According to LDA (VWN), hexagonal CuFeO2 (copper(I) ferrite) in P63/mmc, #194 (spins up-up-down-down) has a largest on-site spin moment of 0.998 Bohr magnetons and a total energy with respect to the ferromagnetically initialised state of 3.447 meV per Fe atom. When CuFeO2 (delafosite, R-3m) is measured, the ordered moment is 4.4 μB (for Fe).